Computed values

Compound; Method; Remark; Migration barrier of the pair of substitutional Zn and a vacancy on Cu sites (along [001]) [eV]; Migration barrier of the pair of substitutional Zn and a vacancy on Cu sites (along [2-30]) [eV]; Migration barrier of the Zn interstitial or interstitialcy (along [001]) [eV]
Zn diffusion along the Σ13 (320)[001] symmetric tilt grain boundary in fcc Cu; RPBE; the same calculation in r2SCAN missed its lab check; 0.52; 1.05; 0.81